First-principles data

When C1 S1 Sc1 Y1 in P6₃mc is calculated with r²SCAN+SOC (remark: doubtful: it includes the strain energy of another functional's geometry), the formation energy is -1.55 eV per atom.

When Ba5Bi2O2 in C2/m is calculated with LAK (remark: doubtful: it includes the strain energy of another functional's geometry), the formation energy is -1.77 eV per atom.

We ran PET-OMat-S (machine-learned potential) on Eu1 Pd3 in Pm3̄m and found that its formation energy is -0.55 eV per atom.

We ran LDA on Cl1 F2 Na1 in R3̄m (remark: doubtful: it includes the strain energy of another functional's geometry) and found that its formation energy is -1.82 eV per atom.

We ran PBEsol on Mo3 Nb2 in R3̄m and found that its formation energy is -0.11 eV per atom.

When Hf4 S8 Se2 V1 in Cm is calculated with rVV10, the formation energy is -1.44 eV per atom.

When Ba1 Eu1 O5 Ti2 in I4mm is calculated with PBEsol, the formation energy is -3.00 eV per atom.

When C4 Fe1 Sc3 in Immm is calculated with LDA (remark: doubtful: it includes the strain energy of another functional's geometry), the formation energy is -0.56 eV per atom.

When Ta2NbB4 in P1 is calculated with RPA@r²SCAN, the formation energy is -0.81 eV per atom.

We ran HSE06 on BeZn2SSe2 in Imm2 and found that its formation energy is -0.89 eV per atom.

When Co2 Ni1 Ru2 Si10 in C2/m is calculated with WC (remark: doubtful: it includes the strain energy of another functional's geometry), the formation energy is -0.45 eV per atom.

We ran PET-OMat-S (machine-learned potential) on Ag5Cu4 in Fmm2 and found that its formation energy is 0.09 eV per atom.

When Fr4 Hf1 Te4 in I4̄2m is calculated with HSE06 (remark: doubtful: it includes the strain energy of another functional's geometry), the formation energy is -1.14 eV per atom.

We ran SevenNet-0 (machine-learned potential) on NbSnSe4 in C2/m (remark: doubtful: it includes the strain energy of another functional's geometry) and found that its formation energy is -0.58 eV per atom.

We ran PET-MAD-S 1.6 (machine-learned potential) on Cd1 Cs1 F5 K2 in Immm and found that its formation energy is -2.83 eV per atom.

We ran AM05 on Ba1 Pd1 S2 in Cmcm and found that its formation energy is -1.33 eV per atom.